First-principles data

* Rb2SiSb2 in Ibam: PBEsol minimum optical phonon frequency ω_min at the Γ point (imaginary modes negative) 42.98 1/cm
* Pb2SnMgTe4 in C2/m: SevenNet-l3i5 (machine-learned potential) minimum optical phonon frequency ω_min at the Γ point (imaginary modes negative) 37.40 1/cm
* La4Pd3Li in Pmm2: PET-OMAD-S (machine-learned potential) minimum optical phonon frequency ω_min at the Γ point (imaginary modes negative) 33.93 1/cm
* AlPGeS in P3m1: rev-vdW-DF2 minimum optical phonon frequency ω_min at the Γ point (imaginary modes negative) 78.41 1/cm
* Pt3PdNi4 in P4mm: EAM (force field) minimum optical phonon frequency ω_min at the Γ point (imaginary modes negative) 50.32 1/cm
* C16H22Br6F2Sb2Sn in P-1: SevenNet-l3i5+D3(BJ) (machine-learned potential) minimum optical phonon frequency ω_min at the Γ point (imaginary modes negative) 26.39 1/cm
* NiAgSn6 in R-3: PET-OMat-S (machine-learned potential) minimum optical phonon frequency ω_min at the Γ point (imaginary modes negative) 31.91 1/cm
* CsIO3 (caesium iodate) in R3m, (0001) biaxial strain, ε = -0.8%: PBEsol minimum optical phonon frequency ω_min at the Γ point (imaginary modes negative) 82.23 1/cm
* RuPtNiAl in F-43m: rVV10 minimum optical phonon frequency ω_min at the Γ point (imaginary modes negative) 131.1 1/cm
* CsZnInCl6 in P312: r²SCAN minimum optical phonon frequency ω_min at the Γ point (imaginary modes negative) 44.20 1/cm
* Mg4Pt2PdAu in R-3m: EAM (force field) minimum optical phonon frequency ω_min at the Γ point (imaginary modes negative) 65.56 1/cm
* Ba2BiCl in R-3m: PET-OMAD-S (machine-learned potential) minimum optical phonon frequency ω_min at the Γ point (imaginary modes negative) 66.81 1/cm
* ordered Ga2.5Al0.5N2P in R3: PET-OMAD-S (machine-learned potential) minimum optical phonon frequency ω_min at the Γ point (imaginary modes negative) 107.2 1/cm
* BaRh3Cu2 in P6/mmm: HSE06 minimum optical phonon frequency ω_min at the Γ point (imaginary modes negative) 67.49 1/cm
* C9H5F3MoO3 in P1, external pressure of 2 GPa: r²SCAN+D3(BJ) minimum optical phonon frequency ω_min at the Γ point (imaginary modes negative) 53.95 1/cm
* Ru2CoPtNi2 in P4mm: PET-OMat-S (machine-learned potential) minimum optical phonon frequency ω_min at the Γ point (imaginary modes negative) 84.38 1/cm
* Lu6PdIn2 in P-62m: PET-OMat-S (machine-learned potential) minimum optical phonon frequency ω_min at the Γ point (imaginary modes negative) 48.36 1/cm
* Pd2SSe in P-4m2: SevenNet-0 (machine-learned potential) minimum optical phonon frequency ω_min at the Γ point (imaginary modes negative) 75.53 1/cm
* Pb3In2O6 in I4/mmm: PBEsol minimum optical phonon frequency ω_min at the Γ point (imaginary modes negative) -145.3 1/cm, E_onset (α = 10 μm⁻¹) 2.221 eV, reflectance (589 nm) 28.45 %, index of refraction n for 589 nm light 3.245, optical extinction coefficient at a wavelength of 589 nm 0.348, index of refraction n for 193 nm light 1.811
* Fe6Co5Ni in Immm: MACE-MPA-0 (machine-learned potential) minimum optical phonon frequency ω_min at the Γ point (imaginary modes negative) 113.6 1/cm
* GdOH in R-3m: MACE-MPA-0 (machine-learned potential) minimum optical phonon frequency ω_min at the Γ point (imaginary modes negative) 96.99 1/cm
* Sc5PtAg4 in P4/mmm: PBEsol minimum optical phonon frequency ω_min at the Γ point (imaginary modes negative) 47.48 1/cm
* NaLiGeTeO6 in R3: SevenNet-l3i5 (machine-learned potential) minimum optical phonon frequency ω_min at the Γ point (imaginary modes negative) 157.2 1/cm
* TiPt7 in P-6m2: PBEsol minimum optical phonon frequency ω_min at the Γ point (imaginary modes negative) 46.15 1/cm
* CaCd2P2 in P-3m1, (0001) biaxial strain, ε = +2%: PBEsol minimum optical phonon frequency ω_min at the Γ point (imaginary modes negative) 72.97 1/cm
* Ba2Cu6In in P-3m1: PBEsol minimum optical phonon frequency ω_min at the Γ point (imaginary modes negative) 62.80 1/cm, reflectance (589 nm) 62.53 %, index of refraction n for 589 nm light 2.158, optical extinction coefficient at a wavelength of 589 nm 3.614, index of refraction n for 193 nm light 1.054, optical extinction coefficient at a wavelength of 193 nm 1.526
* CaNiSi2 in R-3m: HISS minimum optical phonon frequency ω_min at the Γ point (imaginary modes negative) 131.9 1/cm
* Zr2Sn3S6Se4 in P3m1: PET-OMat-S+D3(BJ) (machine-learned potential) minimum optical phonon frequency ω_min at the Γ point (imaginary modes negative) 16.34 1/cm
* PdAuCu2In8 in I4/mmm: HSE06 minimum optical phonon frequency ω_min at the Γ point (imaginary modes negative) 65.37 1/cm
* LiAs3O8 in C2/m: PBEsol minimum optical phonon frequency ω_min at the Γ point (imaginary modes negative) 53.74 1/cm, average high-frequency dielectric constant 3.679, mean long-wavelength refractive index 1.918
* CaPdAl6 in P4/mmm: PET-OMAD-S (machine-learned potential) minimum optical phonon frequency ω_min at the Γ point (imaginary modes negative) 92.24 1/cm
* HfMo2O8 (hafnium molybdate) in P-3m1: PET-OMAD-S+D3(BJ) (machine-learned potential) minimum optical phonon frequency ω_min at the Γ point (imaginary modes negative) 12.65 1/cm